We ran r2SCAN shifted to the HSE06 gap on the zirconium cobalt iridium antimonide Zr2CoIrSb2 in #6 and found that its computed blueshift of the absorption onset from the bandgap is 0.65 eV, its threshold energy for direct absorption of 10 per micrometer is 2.41 eV, its direct absorption coefficient at 589 nm is 1.4 per μm and its maximum theoretical PV efficiency for a 0.5-micrometer-thick absorber (direct absorption only) is 15.0 %. When Ag6InBi intermetallic in #25 is calculated with DFT (r2SCAN), the formation energy is 0.02 eV atom⁻¹. When AsTeCl in P3m1 is calculated with r2SCAN+rVV10, the d_NN(As–Te) is 2.75 Å and the d_NN(As–Cl) is 2.79 Å. When Ag2In6Sn intermetallic in #12 is calculated with DFT (r2SCAN), the occupation n_5s per Sn atom is 1.4, the centre of gravity of the occupied Sn 5s states with respect to the Fermi energy is -7.15 eV, the occupation n_5p per Sn atom is 2.6 and the centre of gravity of the occupied Sn 5p states with respect to the Fermi energy is -3.11 eV. When ordered Ta2.5Nb2.5W in #12 is calculated with DFT (r2SCAN), the intensity reflection coefficient at 450 nm is 51 %, the intensity reflection coefficient at 550 nm is 51 %, the intensity reflection coefficient at 633 nm is 52 % and the intensity reflection coefficient at 650 nm is 52 %. We ran DFT (r2SCAN) on HoRu2SiC in #63 and found that its electric field gradient V_zz at C is -2.86 ×10²¹ V/m² and its η_Q(C) is 0.29. We ran DFT (r2SCAN) on Ti6Ir5Ga intermetallic in #12 and found that its occupation n_4p per Ga atom is 2.7 and its centre of gravity of the occupied Ga 4p states with respect to the Fermi energy is -3.37 eV. We ran DFT (r2SCAN) on BaPdAu11 intermetallic in #12 and found that its Bader volume averaged over Ba sites is 23.2 Å^3, its Bader volume averaged over Pd sites is 16.0 Å^3 and its Bader volume averaged over Au sites is 19.5 Å^3. When the cobalt palladium selenide Co2PdSe6 in #12 is calculated with r2SCAN+rVV10, the free-carrier plasma energy without interband screening is 2.95 eV, the minimum principal-axis bare plasma energy ħω_p,min is 1.77 eV, the lowest plasmon energy ħω_pl is 20.66 eV, the solar absorptance of an opaque sample is 49 %, the daylight transmittance of a 10 nm film is 25 % and the width of the hyperbolic region is 0.00 eV. When Y3Ni2Ga9 intermetallic in #71 is calculated with DFT (r2SCAN), the average volume per atom is 17.4 A^3/atom. We ran DFT (r2SCAN) on the lithium osmium technetium oxide Li4OsTcO6 in #5 and found that its energy above the hull (EAH) is 38 meV atom⁻¹, its E_coh per atom is 4.96 eV atom⁻¹, its calculated density is 6.41 g/cm^3 and its formation energy per atom including spin-orbit coupling is -1.822 eV atom⁻¹. We ran DFT (r2SCAN) on Ni2ZnAl2 intermetallic in #127 and found that its ε′(633 nm) is -6.9 and its ε_2 at 633 nm is 25. We ran DFT (r2SCAN) on Fe4Pt5Zn intermetallic in #123 and found that its formation energy is -0.40 eV atom⁻¹. When Ba3Fe2RuO9 in P-3m1 is calculated with r2SCAN+U, the D(E_F) is 0.44 per eV per atom. We ran DFT (r2SCAN) on barium gallate (BaGa2O4) in #5 and found that its m_e* is 0.42 m0. We ran DFT (r2SCAN) on V3W4Mo intermetallic in #123 and found that its ε′(633 nm) is -1.3 and its ε_2 at 633 nm is 26.